Formula & Space group & Theory & Result \\
\hline
PrScGe & I4/mmm & DFT (r2SCAN) & nearest-neighbour bond length d(Sc–Ge) 2.91 angstrom; nearest-neighbour bond length d(Pr–Ge) 3.20 angstrom \\
Cs2Dy2Se3S & P3m1 & r2SCAN+rVV10 & nearest-neighbour bond length d(Dy–S) 2.79 angstrom; nearest-neighbour bond length d(Dy–Se) 2.87 angstrom; nearest-neighbour bond length d(Cs–S) 3.48 angstrom; nearest-neighbour bond length d(Cs–Se) 3.54 angstrom \\
Cs2AgMg2F7 & I4/mmm & DFT (r2SCAN) & nearest-neighbour bond length d(Mg–F) 1.92 angstrom; nearest-neighbour bond length d(Ag–F) 2.78 angstrom; nearest-neighbour bond length d(Cs–F) 2.89 angstrom \\
CsKIn2Cl4 & P2/m & r2SCAN+rVV10 & nearest-neighbour bond length d(In–Cl) 3.14 angstrom; nearest-neighbour bond length d(K–Cl) 3.20 angstrom; nearest-neighbour bond length d(Cs–Cl) 3.34 angstrom \\
PaUAs4 & P4mm & DFT (r2SCAN) & dNN(As–As) 2.83 angstrom; nearest-neighbour bond length d(Pa–As) 2.90 angstrom; nearest-neighbour bond length d(U–As) 2.91 angstrom \\
Y5Fe2Cu & I4/mcm & DFT (r2SCAN) & dNN(Fe–Fe) 2.24 angstrom; nearest-neighbour bond length d(Y–Fe) 2.94 angstrom; nearest-neighbour bond length d(Y–Cu) 3.10 angstrom \\
Ag2CdCl5 & Cmcm & r2SCAN+rVV10 & nearest-neighbour bond length d(Ag–Cl) 2.48 angstrom; nearest-neighbour bond length d(Cd–Cl) 2.54 angstrom \\
CrNi4 & I4/m & DFT (r2SCAN) & dNN(Ni–Ni) 2.47 angstrom; nearest-neighbour bond length d(Cr–Ni) 2.48 angstrom \\
Au2PoS & Cm & r2SCAN+rVV10 & nearest-neighbour bond length d(Au–S) 2.34 angstrom; nearest-neighbour bond length d(Au–Po) 2.69 angstrom \\
MgZr3Zn4 & I4/mmm & DFT (r2SCAN) & nearest-neighbour bond length d(Mg–Zn) 2.82 angstrom; nearest-neighbour bond length d(Zr–Zn) 2.82 angstrom \\
BaSr2O & Fd-3m & r2SCAN+rVV10 & nearest-neighbour bond length d(Sr–O) 2.40 angstrom; nearest-neighbour bond length d(Ba–Sr) 4.61 angstrom \\
Mn5Ga3 & Cmmm & DFT (r2SCAN) & nearest-neighbour bond length d(Mn–Ga) 2.65 angstrom; dNN(Mn–Mn) 2.69 angstrom \\
RbCl2F7 & P-1 & DFT (r2SCAN) & nearest-neighbour bond length d(Cl–F) 1.67 angstrom; nearest-neighbour bond length d(Rb–F) 2.84 angstrom \\
Zr2Rh4Ga3 & C2/m & DFT (r2SCAN) & dNN(Ga–Ga) 2.48 angstrom; nearest-neighbour bond length d(Rh–Ga) 2.63 angstrom; nearest-neighbour bond length d(Zr–Rh) 2.70 angstrom \\
Ba3In2MoO9 & Immm & DFT (r2SCAN) & nearest-neighbour bond length d(Mo–O) 1.90 angstrom; nearest-neighbour bond length d(In–O) 2.02 angstrom; nearest-neighbour bond length d(Ba–O) 2.83 angstrom \\
ScHf2ZrAs4 & P2/m & DFT (r2SCAN) & nearest-neighbour bond length d(Hf–As) 2.70 angstrom; nearest-neighbour bond length d(Sc–As) 2.72 angstrom; nearest-neighbour bond length d(Zr–As) 2.73 angstrom \\